Calculated properties

Calculations on Pb2ZrHfO6 [P4/mmm] with GGA-PBE yield a density ρ of 8.893 g/cm³, a mean nearest-neighbour distance of 2.258 Å, an a-axis length of 4.176 Å, a lattice constant c of 8.353 Å and a mean distance d_avg of the 6 nearest atoms from the Hf site of 2.085 Å.